[SevenNet-0 (machine-learned potential)] Heusler MnRu₂Sn (remark: not the ground state; without LO-TO splitting): ω_max(Γ) = 192 cm^-1